Simulation summary

formula, symmetry, case, functional, remark, highest saddle-point energy relative to the substitutional solute [eV]
cubic niobium, "Im3̄m, No. 229", migration of the palladium interstitial, RPBE on r2SCAN geometries, the same calculation in r2SCAN missed its lab check, 3.49
cubic tantalum, "Im3̄m, No. 229", migration of the iridium interstitial, r2SCAN meta-GGA, this method missed its lab check, 4.65